Computed values

DFT-HSE06 predicts that Nb2V2C3N (R-3m) has a B_0 of 331 GPa.
EAM (force field) gives Pt4Cu3 (I4/mmm) a B_0 of 195 GPa.
MACE-MPA-0 (machine-learned potential) predicts that Mg2Y2O5 (P6_3/mmc) has a B_0 of 117 GPa.
DFT-r2SCAN predicts that ZrMn6GaSi5 (P-6m2) has a B_0 of 167 GPa.
PET-OMat-S (machine-learned potential) predicts that NbCo4Pt (F-43m) has a B_0 of 193 GPa.
DFT-PBEsol gives PtTl2F6 (P-3m1) a B_0 of 29 GPa.
DFT-r2SCAN gives Co4AgNi (P-6m2) a B_0 of 185 GPa.
PET-OMat-S (machine-learned potential) gives Nb4V4Ru4Al3Ga (P-43m) a B_0 of 181 GPa.
DFT-PBEsol predicts that MnPd5Si (P4/mmm) has a B_0 of 182 GPa.
PET-OMat-S (machine-learned potential) gives Ta2W3Sn (Cmmm) a B_0 of 223 GPa.
PET-OMAD-S (machine-learned potential) gives SrCaAu2Ga2 (P-3m1) a B_0 of 57 GPa.
r2SCAN+D3(BJ) gives InGaSe2 (P3m1) a B_0 of 29 GPa.
DFT-PBEsol gives PdPtLiZn (I4/mmm) (on the lattice of PdPtAuZn) a B_0 of 33 GPa.
MACE-MPA-0 (machine-learned potential) gives MgH12TeO9 (R3) a B_0 of 28 GPa.
SevenNet-l3i5 (machine-learned potential) gives LaB6 (lanthanum hexaboride) (Pm-3m) a B_0 of 177 GPa. In experiments on it, the bulk modulus is 163.2 GPa (single crystal, 300 K, derived from measured elastic constants, sound velocity).
Stillinger-Weber (force field) predicts that Hg3ZnSe3Te (Pmm2) has a B_0 of 53 GPa.